Compound; Symmetry; Functional; Remark; Enthalpy of mixing ΔH_mix from the Pm-3m end members Fe3AlC and Fe3InC [meV/atom]
Al1 C2 Fe6 In1; No. 225; PBE; doubtful: it includes the strain energy of another functional's geometry; 9.086